| compound | symmetry | case | method | remark | computed lowest direct bandgap [eV] |
|---|---|---|---|---|---|
| AgAsO3 | C2/m | (1 1 0) facet, 12.2 Å thin film | TASK | - | 1.725 |
| SnGe2Te3 | P3m1 | ultrathin sheet, 1-layer-thick film | TASK | - | 0.299 |
| Rb2LiVS4 | Fddd | (010) surface, 13.0 Å film | HISS | - | 2.703 |
| TlCu3Se2 | C2/m | (100) surface, 13.8 Å film | LDA | doubtful: the gap is so narrow that the bands may be crossed or inverted | 0.080 |
| SrPbSe2 | P4/mmm | (1 1 0) facet, 15.4 Å thin film | HSE06 | - | 1.425 |
| Be3ZnO4 | I-42m | (100) surface, 10.0 Å film | HISS | - | 2.639 |
| CsAgBr2 | P4/nmm | (1 0 0) facet, 10.4 Å thin film | HSE06 | - | 3.733 |
| YHOSe | P21/m | (1 0 0) facet, 10.3 Å thin film | PBEsol | - | 2.519 |